First-principles data

CeSn (space group P63/mmc, #194), (10-10)-oriented surface, 3.8 Å film
functional: r²SCAN
electron work function: 3.87 eV

InRu3Sc2 (space group Cmmm, #65), (100)-oriented surface, 6.6 Å film
functional: MS-B86bl
electron work function: 4.23 eV